orthorhombic Nb-Ta compound Nb11Ta (Cmmm) by PBEsol => DOS within ~0.4 eV of E_F 1.389 states/eV per atom
hexagonal Ag1 As1 C2 Mn4 (P-6m2) by r2SCAN+rVV10 => spin polarisation near the Fermi level -13.44 %, maximum local spin moment 2.650 μ_B